{"formula": "Li2PdAu", "sg": "No. 225", "xc": "phonons alone in r2SCAN, at 300 K", "electronic mean free path ℓ at T = 300 K [nm]": 25.7}
{"formula": "LiBaPb3", "sg": "I4mm", "xc": "phonons alone in PBEsol, at 300 K", "electronic mean free path ℓ at T = 300 K [nm]": 6.6}
{"formula": "Yb2CdPb", "sg": "No. 123", "xc": "phonons alone in PBEsol, at 300 K", "electronic mean free path ℓ at T = 300 K [nm]": 10.8}
{"formula": "Ca2TlN", "sg": "No. 63", "xc": "phonons alone in PBEsol, at 300 K", "electronic mean free path ℓ at T = 300 K [nm]": 3.7}
{"formula": "ThSe (thorium monoselenide)", "sg": "No. 129", "xc": "phonons alone in r2SCAN, at 300 K", "electronic mean free path ℓ at T = 300 K [nm]": 7.4}
{"formula": "Ta3NbC4", "sg": "No. 166", "xc": "phonons alone in PBEsol, at 300 K", "electronic mean free path ℓ at T = 300 K [nm]": 4.5}
{"formula": "MgPtBi", "sg": "F-43m", "xc": "phonons alone in PBEsol, at 300 K", "electronic mean free path ℓ at T = 300 K [nm]": 11.9}
{"formula": "NaPd2", "sg": "No. 227", "xc": "phonons alone in PBEsol, at 300 K", "electronic mean free path ℓ at T = 300 K [nm]": 13.8}